Q: What does HSE06 give for carbon incorporated on the oxygen sublattice next to a vacancy on the oxygen sublattice (C_O–V_O) in monoclinic hafnium oxide (P21/c, no. 14) (remark: C_O–v_O(+6) may not be converged)?
A: The net magnetic moment of the defect with charge +6 is 0 μ_B.

Task: estimate the r²SCAN result for a (010) slab of TiNb4In (Cmmm, no. 65) (TiIn-terminated, with Nb beneath and, on the other side, Nb-terminated, with Nb and Nb beneath).
Answer: average surface energy of the two slab faces 1.74 J/m^2 and tensile surface stress averaged over both faces and all in-plane directions 2.3 N/m

Q: What does HSE06 give for a (110) slab of ZnBeSi2N4 (I-4, no. 82) (N-terminated, with BeSi beneath, from the bulk band edges)?
A: The CBM depth below vacuum is 2.94 eV.

Q: What does r²SCAN+rVV10 with HSE06 band edges give for N on Se's site in ZrSe3 (P21/m) (site 2e at 0.61 0.25 0.83, in the growth that favours it most)?
A: The formation energy ΔE_f with the Fermi level at the center of the bandgap is 2.65 eV.